Simulation summary

With HSE, we obtain for HfCuSi (hafnium copper silicide) (No. 194) a calculated band gap of 0.00 eV.